Computed values

* L12 NbCo3 (space group Pm-3m): WC (remark: without LO-TO splitting) top zone-centre optical mode 267 cm-1
* Cd3Zn3SeTe5 (space group P3m1, no. 156), 1.5 GPa: DFT-PBEsol (remark: without LO-TO splitting) top zone-centre optical mode 224 cm-1
* SrCu2SiS4 (space group I-42m, no. 121): DFT-PBEsol (remark: without LO-TO splitting) top zone-centre optical mode 515 cm-1
* TiWSe2Te2 (space group P-6m2, no. 187), lattice parameters set to NbWSe2Te2 values: rVV10 (remark: without LO-TO splitting) top zone-centre optical mode 270 cm-1
* ordered Rb0.5K0.5IO3 (space group Pm, no. 6): DFT-r2SCAN (remark: without LO-TO splitting) top zone-centre optical mode 800 cm-1
* Co2ZnSn (space group Fm-3m, no. 225), ε_biax = +2.4% in the (110) plane, all other strains zero: DFT-PBEsol (remark: without LO-TO splitting) top zone-centre optical mode 219 cm-1
* Sn3C3Si2 (space group P3m1, no. 156): DFT-r2SCAN (remark: without LO-TO splitting) top zone-centre optical mode 635 cm-1
* CrTiSi3C5 (space group P3m1), +0.5% biaxial strain in the (0001) plane: CHGNet 0.3.0 (machine-learned potential) (remark: without LO-TO splitting) top zone-centre optical mode 785 cm-1
* ordered In0.2Al0.8P (space group R3m, no. 160), 1.5 GPa: DFT-HSE06 (remark: without LO-TO splitting) top zone-centre optical mode 489 cm-1
* ordered Cd0.5Hg0.25Zn0.25Se (space group Cm, no. 8): DFT-HSE06 (remark: without LO-TO splitting) top zone-centre optical mode 202 cm-1
* ordered Hg0.25Zn0.75Se0.5Te0.5 (space group R3m, no. 160): DFT-r2SCAN (remark: without LO-TO splitting) top zone-centre optical mode 220 cm-1
* TlCdInCl6 (space group P312, no. 149), lattice parameters set to TlHgInCl6 values: PET-MAD-S 1.6 (machine-learned potential) (remark: without LO-TO splitting) top zone-centre optical mode 269 cm-1
* PdTe5 (space group P2/m, no. 10), applied [100]–[010] shear of +1.8%: DFT-r2SCAN (remark: without LO-TO splitting) top zone-centre optical mode 176 cm-1
* CuAl4 (space group R-3m): EAM (force field) (remark: without LO-TO splitting) top zone-centre optical mode 292 cm-1
* Sc3RuAg2 (space group P4/mmm, no. 123), +2% strain along [001], no Poisson relaxation: DFT-PBEsol (remark: without LO-TO splitting) top zone-centre optical mode 283 cm-1
* Au2CdGeSe2Te2 (space group Fmm2, no. 42): DFT-r2SCAN (remark: without LO-TO splitting) top zone-centre optical mode 226 cm-1